hexagonal Nb4AuAlC2 [P-6m2] by r²SCAN → electrical resistivity at 300 K 29.6 μΩ-cm
tetragonal AgY2 [P4/mmm], in the MgY2 lattice by GGA-PBEsol → electrical resistivity at 300 K 49.4 μΩ-cm
rhombohedral Ta2PtAl3 [R-3m] by r²SCAN → electrical resistivity at 300 K 18.5 μΩ-cm
orthorhombic V2NbSb [Ama2] by r²SCAN (remark: doubtful) → electrical resistivity at 300 K 126.3 μΩ-cm
monoclinic ordered Mo0.375W0.625 [C2] by r²SCAN → electrical resistivity at 300 K 5.6 μΩ-cm
tetragonal BaSrAg [I4mm] by GGA-PBEsol → electrical resistivity at 300 K 39.1 μΩ-cm
orthorhombic MgAgAl [Cmcm], in the MgCuAl lattice by r²SCAN (remark: doubtful: a control may not isolate what it is meant to, or may not be quite as described) → electrical resistivity at 300 K 12.1 μΩ-cm
tetragonal Au2NiIn [I-4m2] by r²SCAN → electrical resistivity at 300 K 11.9 μΩ-cm